Computed values

We ran DD-RSH-CAM on the Mo interstitial (Mo_i) in hafnon (hafnium silicate) and found that its shortest Mo–O bond length, q = -2 is 2.14 angstrom and its shortest Mo–O bond length, q = -4 is 2.13 angstrom.
We ran r2SCAN on Mo substituting for Pb (MoPb) in PZT 50/50 (space group R3m, No. 160) (Wyckoff 3a site, 9-fold coordinated by O, mean neighbour distance 2.77 Å) and found that its shortest Mo–O bond length, q = +1 is 1.98 angstrom, its Δr(Mo) from the lattice site, q = +1 is 0.75 angstrom, its shortest Mo–O bond length, q = -1 is 2.14 angstrom, its Δr(Mo) from the lattice site, q = -1 is 1.45 angstrom, its shortest Mo–O bond length, q = -2 is 2.14 angstrom and its Δr(Mo) from the lattice site, q = -2 is 1.41 angstrom.
We ran DD-RSH-CAM on Mo substituting for Li (MoLi) in ferroelectric lithium tantalate (space group R3c, No. 161) and found that its shortest Mo–O bond length, q = +2 is 2.10 angstrom, its Δr(Mo) from the lattice site, q = +2 is 0.20 angstrom, its shortest Mo–O bond length, q = +1 is 2.11 angstrom, its Δr(Mo) from the lattice site, q = +1 is 0.39 angstrom, its shortest Mo–O bond length, q = -1 is 2.15 angstrom and its Δr(Mo) from the lattice site, q = -1 is 0.49 angstrom.
When the Mo interstitial (Mo_i) in monoclinic hafnium oxide is calculated with r2SCAN (remark: this charge state isn't settled), the shortest Mo–O bond length, q = +4 is 1.98 angstrom.